scandium monoantimonide (ScSb) (P6$_{3}$/mmc); r2SCAN+rVV10; density 5.39 g/cm³; cohesive energy 4.63 eV/atom; states at Fermi level 0.173 per eV per atom [experiment: ScSb (Fm-3m): cohesive energy = 774 kJ/mol, or 4.01 eV per atom (heats of formation)]
vanadium(IV) oxide(M); r2SCAN+U; swelling on filling with Li 9.1 %; mean voltage on filling with Li 2.33 V; energy above rivals once filled with Li 73 meV per atom; Li atoms taken up per formula unit 0.5; mean binding energy of Li in the voids 2.33 eV